Simulation summary

Formula	Case	Method	Remark	ΔEB(Co 2p3/2) relative to the substrate line [eV]
clean Co(0001)	surface Co atom (bonded to 9 Co, and to C of the adsorbate; 0.1 Å above the adsorbate-free surface's top heavy atom; one of 3 alike) beside reacted COS (split into CO (on Co) and S (on Co)), adsorbate coverage of 1.19 per nm²	PBEsol ΔSCF on r2SCAN+rVV10 geometries	its lab check passed, but had no case like this; other products may be lower; about the mean of a spin-split line	-0.14